Computed values

Task: estimate the TASK result for a Ga dangling bond (backed by three N) with added NH2 near the interface of SiO2 on the polar faces of GaN (0.7 Å into the GaN from interface 1, the Ga face, (0001), of GaN against SiO2) (remark: one site in one model; one charge is only metastable; a lower structure may be missing; the passivant also bonds to other atoms; its depth differs with its charge; the same calculation in HSE06 missed its lab check).
Answer: transition level above valence band of GaN (+2/0) -0.06 eV and transition level above valence band of GaN (+1/0) -0.22 eV

Q: What does r²SCAN give for an Al vacancy near the heterointerface of Al$_{0.25}$Ga$_{0.75}$N grown pseudomorphically on GaN(0001) (4.2 Å into the Al0.25Ga0.75N from interface 1, the Ga face, (0001), of GaN against Al0.25Ga0.75N, at a site bonded to 4 N) (remark: one site in one model; a metastable level in HSE06; the defect moves or rebonds away from this site; a broken-symmetry spin state; the same calculation in HSE06 missed its lab check)?
A: The transition level above valence band of GaN (+2/+1) is 0.06 eV.